Calculated properties

At the DFT-r2SCAN level, EuNd3O4Cl4 in Pmm2, no. 25 shows a Eu site magnetic moment without the 4f moments on Nd of 5.98 μB.